DFT results

Q: What does DFT (r2SCAN) give for the (0001) surface of WCo3 [P-6m2]?
A: The surface energy γ is 2.23 J/m2.

Q: What does DFT (r2SCAN) give for the (11-20) surface of LuRu3B2 [P6/mmm]?
A: The surface energy γ is 2.27 J/m2.

Q: What does DFT (r2SCAN) give for the (100) tetragonal CdPo surface [P4_2/mnm, No. 136]?
A: The ionisation energy is 5.24 eV.

Task: estimate the r²SCAN+U result for MnFe6In4SnO18 [P312].
Answer: E_form -1.81 eV per atom

Task: estimate the r²SCAN+rVV10 result for monoclinic NbSn2Bi [C2, No. 5].
Answer: magnetic moment per atom 0.00 μ_B/atom

Q: What does G0W0 from HSE06 give for rhombohedral Ni4AlGeO8 [R3m, No. 160] (start: HSE06)?
A: The G₀W₀(HSE06) fundamental gap is 2.52 eV, the minimum spin-conserving direct band gap (HSE06+G0W0) is 2.69 eV, the spin splitting of the conduction band edge (HSE06+G0W0) is 1.43 eV and the exchange splitting of the valence band maximum from G0W0 on top of HSE06 is 0.50 eV.

Q: What does HSE06+D3 give for monoclinic ScHf(CN2)2N [C2, No. 5]?
A: The theoretical direct gap Eg^dir is 4.29 eV and the theoretical density is 4.89 g cm⁻³.

Task: estimate the DFT (r2SCAN) result for Ba2Sn [Pnma].
Answer: magnetic moment per atom 0.00 μ_B/atom